{"compound": "PtSe (101) surface", "space_group": "#84", "method": "r2SCAN+rVV10", "specific surface energy [J m-2]": 1.18}
{"compound": "FeNiPt2 (111) surface", "space_group": "#123", "method": "r²SCAN", "specific surface energy [J m-2]": 1.90}
{"compound": "Mg2Pd", "space_group": "Fd-3m", "system": "(110) surface", "method": "r²SCAN", "specific surface energy [J m-2]": 1.09}
{"compound": "AgPSe (010) surface", "space_group": "#62", "method": "r²SCAN", "specific surface energy [J m-2]": 0.28}
{"compound": "Fe2Al13 (101) surface", "space_group": "#2", "method": "r²SCAN", "specific surface energy [J m-2]": 1.18}
{"compound": "SiC6As2H18Cl4 (111) surface", "space_group": "#14", "method": "r2SCAN+rVV10", "specific surface energy [J m-2]": 0.14}
{"compound": "LaOsGe3 (101) surface", "space_group": "#107", "method": "GGA-PBEsol", "specific surface energy [J m-2]": 1.36}
{"compound": "Co7Pt (331) surface", "space_group": "#225", "method": "r²SCAN", "specific surface energy [J m-2]": 2.40}
{"compound": "CsAu2Bi2 (111) surface", "space_group": "#11", "method": "r2SCAN+rVV10", "specific surface energy [J m-2]": 0.49}
{"compound": "LiScO2", "space_group": "I41/amd", "system": "(100) surface", "method": "r²SCAN", "specific surface energy [J m-2]": 1.05}
{"compound": "Pb2Bi2Te5 (0001) surface", "space_group": "#164", "method": "vdW-DF3-opt2", "specific surface energy [J m-2]": 0.20}
{"compound": "In5Sn2Bi5 (11-1) surface", "space_group": "#12", "method": "r2SCAN+rVV10", "specific surface energy [J m-2]": 0.42}